With r2SCAN meta-GGA, we obtain for tetragonal Dy2Pd2Pb [P4/mbm, #127] an unscreened plasma energy of the conduction electrons of 4.35 eV, a smallest principal Drude plasma energy ħω_p of 3.66 eV, a lowest plasmon energy of 11.42 eV, a solar absorptance of an opaque sample of 41 %, a T_lum (film thickness 10 nm) of 26 % and a hyperbolic bandwidth of 0.00 eV.